With r2SCAN+rVV10, we obtain for Pb on Hf's site in 1T-HfS2 (P-3m1) a Bader charge on Pb for defect charge state q = 0 of 1.32 e, a Bader charge on Pb for defect charge state q = -1 of 1.16 e and a Bader charge on Pb for defect charge state q = -2 of 1.01 e.